DFT results

PBEsol run on Ta6W5SnSb [No. 99] finished: density ρ = 15.91 g/cc, energy relative to competing phases = 65 meV per atom, DOS at the Fermi level = 0.59 per eV per atom
r²SCAN run on AgAuSc2O4 [P2/m] finished: optical dielectric constant calculated with r2SCAN = 5.91
PBEsol run on HfZr2N3 [No. 139] finished: atomic volume = 11.7 Å3/atom
PBEsol run on ilmenite-type NaNbO3 [R-3] finished: net spin moment = 0.00 Bohr magnetons per atom